Q: What does HSE give for Ag1 O3 Ru1 (space group Pmmm)?
A: The electronic DOS in a window of about ±0.4 eV centered on the Fermi energy is 0.202 states/eV per atom.

Task: estimate the r²SCAN result for B8 Mo2 Re1 W1 (space group Pm).
Answer: electronic DOS in a window of about ±0.4 eV centered on the Fermi energy 0.242 states/eV per atom and enthalpy of mixing ΔH_mix from the R3m end members MoWB₄ and ReMoB₄ -6.767 meV per atom

Q: What does GGA-PBEsol give for a neutral vacancy on the tungsten sublattice (site 3 of 3) in Mo2 Ta1 W5 (space group Pbam) (32-atom simulation cell)?
A: The electronic DOS in a window of about ±0.4 eV centered on the Fermi energy is 0.523 states/eV per atom.

Task: estimate the optB86b-vdW result for Cu1 Ga1 Mg4 (space group C2/c).
Answer: electronic DOS in a window of about ±0.4 eV centered on the Fermi energy 0.393 states/eV per atom

Task: estimate the r2SCAN+D3(BJ)+SOC result for a niobium-on-molybdenum substitution (site 3 of 3) in Mo6 W1 (space group I4/mmm) (Nb doping level: 3.33%).
Answer: electronic DOS in a window of about ±0.4 eV centered on the Fermi energy 0.540 states/eV per atom

Q: What does r2SCAN+rVV10+SOC give for Cd substituting for Ti (next to 10 Pd and 4 Ti) in Ti3Pd5 (space group P4/mmm) (1 in 12)?
A: The electronic DOS in a window of about ±0.4 eV centered on the Fermi energy is 0.737 states/eV per atom.

Task: estimate the GGA-PBEsol result for As substituting for Sb (5-fold site) in La2PtNi4Sb3 (space group C222) (1 in 9).
Answer: electronic DOS in a window of about ±0.4 eV centered on the Fermi energy 0.708 states/eV per atom

Task: estimate the HSE12s result for Cu1 Rh1 Zn6 (space group Pmm2).
Answer: electronic DOS in a window of about ±0.4 eV centered on the Fermi energy 0.242 states/eV per atom

Q: What does DFT-LDA give for a neutral vacancy on the germanium sublattice in Ca3 Ga2 Ge2 (space group Immm) (35-atom simulation cell)?
A: The electronic DOS in a window of about ±0.4 eV centered on the Fermi energy is 0.374 states/eV per atom.

Q: What does HSE give for Cu4 Rh1 Ti1 (space group F4̄3m)?
A: The electronic DOS in a window of about ±0.4 eV centered on the Fermi energy is 0.522 states/eV per atom.

Task: estimate the GGA-PBEsol result for Pd substituting for Co in Co2ZnGe (space group P4/mmm) (1 in 16) (remark: doubtful: the cells may be in different spin or electronic states, so their differences needn't come from the stated change).
Answer: electronic DOS in a window of about ±0.4 eV centered on the Fermi energy 0.631 states/eV per atom

Task: estimate the PBEsol+SOC result for La3RhO7 (space group Cmcm).
Answer: electronic DOS in a window of about ±0.4 eV centered on the Fermi energy 0.411 states/eV per atom, largest atomic spin magnetic moment 0.954 μ_B and maximum absolute local orbital moment 0.131 μ_B

Q: What does r2SCAN+SOC give for a gallium-on-vanadium substitution in C15 TaV₂ (space group Fd3̄m) (sublattice concentration 1/16)?
A: The electronic DOS in a window of about ±0.4 eV centered on the Fermi energy is 0.925 states/eV per atom.

Q: What does WC give for a neutral O interstitial in Ti3Mo4RuN8 (space group Cm) (32-atom cell)?
A: The electronic DOS in a window of about ±0.4 eV centered on the Fermi energy is 0.348 states/eV per atom.

Q: What does HISS give for Au substituting for Rh (site 1 of 3) in Sr2Rh4CuSb3 (space group C222) (1 in 12)?
A: The electronic DOS in a window of about ±0.4 eV centered on the Fermi energy is 0.435 states/eV per atom.

Q: What does r²SCAN give for a ruthenium-on-rhodium substitution in Ni2 Rh1 Sc4 Zn1 (space group R3̄m) (sublattice concentration 1/4)?
A: The electronic DOS in a window of about ±0.4 eV centered on the Fermi energy is 0.598 states/eV per atom.